Calculated properties

| Formula | Space group | System | Theory | Remark | Result |
|---|---|---|---|---|---|
| orthorhombic Ba₂In₅Ga₃ | C222 | substitutional Cd impurity at the In site (site 2 of 4), site fraction 1/15 | PBEsol | - | density of states within about 0.4 eV of the Fermi level 0.300 states/eV per atom |
| hexagonal Ca₃Mg₄ | P6₃/m | neutral Ca self-interstitial, magnesium-rich, 28 atoms/cell | MS0 | doubtful: it includes the strain energy of another functional's geometry | formation energy 1.0 eV |
| B20 CoSi | P2₁3 | substitutional vanadium impurity at the Co site, site fraction 1/16 | r2SCAN+rVV10 | doubtful: the moment doesn't fit the electron count, so bands are partly filled on this k-mesh | net spin moment of the cell 3.781 μB; largest spin moment on one atom 1.412 μB |
| tetragonal IrIn₂ | I4/mcm | - | r2SCAN | - | volume 20 Å³ per atom |
| CaHfO3 | R-3 | (11-20) surface, 8.3 Å film | HSE06 | - | ionization energy 7.1 eV |
| rhombohedral CoAlF₆ | R3̄ | (101̄0) surface, 7.2 Å thick film | HSE06 | - | magnetic moment 0.5 μB per atom |
| tetragonal Na₂HgSnSe₄ | I4̄ | (100) surface, 16.8 Å thick film | TM | doubtful: it includes the strain energy of another functional's geometry | surface energy 0.2 J/m² |
| AuPS₂ | - | neutral S-on-P antisite in a sheet, 32-atom host supercell | HSE06 | doubtful | electron affinity 5.3 eV |
| rhombohedral BaPbZr₂O₆ | R3 | - | r2SCAN | - | formation energy -3.1 eV per atom |
| ScSbO4 | C2/c | N substituting for O (next to 2 Sb and 1 Sc), 1 in 16 | PBEsol | doubtful | calculated widest gap near the Fermi level 1.698 eV |
| tetragonal Ta₂VFe | P4/mmm | substitutional Zn impurity at the Fe site, site fraction 1/8 | PBEsol | doubtful | net spin moment of the cell 0.992 μB |
| rhombohedral CoPd₂Ni | R3m | - | r2SCAN | - | magnetic moment 0.9 μB per atom |